Calculated properties

HSE06 predicts that lithium incorporated on the zinc sublattice adjacent to an oxygen vacancy in IGZO (InGaZnO4) in P2/m (Ga and Zn ordered in rows, charge 0, spin 1/2, on the O site with 3 In and 1 Zn at a mean 2.12 Å, about Cs symmetry, nucleus: Ga with 5 O at 1.86 to 2.14 Å, 3.61 Å from the atom with the most spin, mean of 2 alike) (remark: this charge is never the stable one) has a ⁶⁹Ga quadrupole coupling constant of 14.5 MHz, an electric field gradient asymmetry parameter of 0.11, a spin density integrated over the atom's Voronoi cell of 0.005 electrons, a s-projected spin magnetization within the atom's PAW sphere of 0.003 electrons, a net p-electron spin within the atom's projector augmented-wave sphere of 0.002 electrons and a d-orbital spin population in the atom's PAW sphere of 0.001 electrons. r2SCAN + defect scattering theory gives a silicon vacancy in tantalum disilicide (TaSi2) in P6222 (remark: not checked against measurements) a Δρ0,avg/c in the dilute limit of 46.3 μΩ cm per at.%, an a-axis residual resistivity per atomic percent in the dilute limit of 53.1 μΩ cm per at.% and a residual resistivity increase per at.% of defects along [001], dilute limit of 32.6 μΩ cm per at.%.